Simulation summary

| Formula | Space group | Case | Theory | Remark | Result |
|---|---|---|---|---|---|
| rhombohedral Nb2Mn3Ge | R-3m | - | r2SCAN meta-GGA | - | N(E) within ~0.4 eV of E_F 0.790 states/eV per atom; degree of spin polarisation around E_F 1.79 %; max. atomic spin moment m_s 2.235 μ_B |
| trigonal Ta2Ru | P-3m1 | Os_Ru, on 1 of 12 sublattice sites | HSE06 hybrid DFT | - | ΔE_sub -0.01 eV |
| cubic CaLaCd2 | Fm-3m | Sc_Ca, doped with 25% scandium | r2SCAN meta-GGA | - | N(E) within ~0.4 eV of E_F 0.712 states/eV per atom |
| Co2NiPd2Pt5Cu6 | P1 | - | r2SCAN meta-GGA | - | mass per unit volume 13.75 g/cm³; nearest-neighbor distance averaged over all atoms 2.530 Å; lattice constant a 4.658 Å; b 5.416 Å; cell length c 9.149 Å; mean bond length at the Ni site for 12-fold coordination 2.659 Å |
| tetragonal NbIr2Cu(100) surface | I4/mmm | t_film = 5.9 Å | GGA-PBEsol | - | N(E) within ~0.2 eV of E_F 0.975 states/eV per atom |
| orthorhombic ScHfZr2(001) surface | Pnma | t_film = 12.8 Å | r2SCAN+SOC | doubtful: it includes the strain energy of another functional's geometry | surface energy σ 1.84 J/m2 |
| rhombohedral CoPt4(10-11) surface | R-3m | t_film = 9.4 Å | GGA-PBEsol | - | magnetization M 0.56 μ_B/atom |
| tetragonal Sr5Ge2Si | I4/mcm | - | r2SCAN meta-GGA | - | N(E) within ~0.4 eV of E_F 0.422 states/eV per atom |
| beta-zirconium monosilicide | - | Hf_Zr, on 1 of 12 sublattice sites | HSE06 hybrid DFT | - | ΔE_sub 0.32 eV |
| MgI2 | P3m1 | sheet, 2 layers | HSE06+D3 | - | calculated minimum direct band gap 4.951 eV; hole eff. mass (directional harmonic avg.) 0.665 m0 |
| trigonal RbGaSbH | P3m1 | - | PET-OMAD-S (machine-learned potential) | - | E_f -0.33 eV/atom |
| hexagonal K6AsBi(11-20) surface | P-6m2 | t_film = 11.9 Å | GGA-PBEsol | - | surface energy σ 0.23 J/m2 |
| tetragonal V3Cr5(110) surface | P4/mmm | t_film = 6.1 Å | HSE06 hybrid DFT | - | work function 4.87 eV |
| tetragonal Ag4Cu(110) surface | P4/nmm | t_film = 8.1 Å | r2SCAN meta-GGA | - | work function 4.24 eV |
| tetragonal Hf6VCN6 | I4/mmm | - | r2SCAN meta-GGA | - | N(E) within ~0.4 eV of E_F 0.365 states/eV per atom |
| 2H-WTe2 | P63/mmc | As substituting for Te, 1 in 16 | PET-OMAD-S (machine-learned potential) | doubtful: it includes the strain energy of another functional's geometry | ΔE_sub 0.35 eV |
| La3CoAl3Si2 | - | thin film exposing the (10-10) face, roughly 12 angstroms thick, using the ordered phase's crystallographic axes, outermost lanthanum atoms replaced by scandium | HSE06 hybrid DFT | - | calculated electronic band gap 0.00 eV |
| orthorhombic MgMnZn6 | Amm2 | - | GGA-PBEsol | without LO-TO splitting | highest phonon wavenumber at q = 0 (without LO–TO splitting) 303 cm^-1 |
| monoclinic Ba6PtAs2(010) surface | C2/m | t_film = 6.9 Å | rMS-RPBEl | doubtful: it includes the strain energy of another functional's geometry | surface energy σ 0.41 J/m2 |
| orthorhombic ZnGaSnSb3(010) surface | Imm2 | t_film = 8.9 Å | HSE06 hybrid DFT | - | ionisation energy 4.82 eV |
| Ni3Si | Pm-3m | (311) surface, 5.2 Å film | DFT-LDA | doubtful: it includes the strain energy of another functional's geometry | surface energy σ 2.88 J/m2 |
| tetragonal Mg3Ru(100) surface | I4/mmm | t_film = 4.1 Å | GGA-PBEsol | - | N(E) within ~0.2 eV of E_F 0.776 states/eV per atom |
| BaPtGa | P4/nmm | - | r2SCAN meta-GGA | - | V/N 25.3 Å³/atom |
| monoclinic Ca2Fe2Ge2N(010) surface | C2/m | t_film = 9.8 Å | r2SCAN meta-GGA | - | calculated electronic band gap 0.00 eV |